crystal; symmetry; functional; lowest optical phonon frequency at Γ (imaginary shown as negative) [1/cm]
tetragonal GaRhSr; P4/nmm, #129; DFT (LDA); 97.74